DFT results

- Pt5Zn3 (Cmmm): r2SCAN meta-GGA volume 14.5 Å³/atom
- Ca5O4Te (P21/m): r2SCAN meta-GGA shear modulus 26 GPa, Young's modulus 69 GPa
- MgCu3(11-20) surface (R-3m): r2SCAN meta-GGA work function 4.06 eV
- Gd2YMg2Si3O11N (I-4): r2SCAN meta-GGA (remark: the magnetic order is undecided) largest atomic moment 6.87 μB
- Gd4IrTe3(001) surface (P21/m): r2SCAN+rVV10 work function 3.13 eV
- NaNbO3 (sodium niobate) (R3c): HSE06+D3 net moment 0.00 μB/atom
- In7As5Te3 (Cm): r2SCAN+rVV10 net moment 0.00 μB/atom
- YZrRe3Ir (P63mc): r2SCAN meta-GGA calculated band gap 0.00 eV